Computed values

Si2N2O (Cmc21), C on N's site next to O on N's site, charge +1, spin 1/2, about C1 symmetry, nucleus: Si with 1 O at 1.62 Å, 2 N at 1.71 to 1.73 Å and 1 C at 1.82 Å, 1.82 Å from the atom with the most spin / HSE06 (remark: the isotropic part lacks core polarization) / eigenvalue of A(²⁹Si) closest to zero: 33.3 MHz / middle principal silicon-29 HFC value by magnitude: 35.5 MHz / silicon-29 hyperfine interaction along the principal axis of strongest coupling: 37.0 MHz
monoclinic HfO2 (P2_1/c, #14), O_{i}-Zr_{Hf} associate, charge -1, spin 1/2, about C1 symmetry, nucleus: Hf with 8 O at 2.05 to 2.32 Å, 2.18 Å from the atom with the most spin / HSE06 (remark: this charge is never the stable one; the isotropic part lacks core polarization) / principal component of A(¹⁷⁷Hf) with the smallest absolute value: -20.1 MHz / intermediate-magnitude principal value of the ¹⁷⁷Hf hyperfine tensor: -21.0 MHz / ¹⁷⁷Hf principal hyperfine coupling constant (largest in magnitude): -22.6 MHz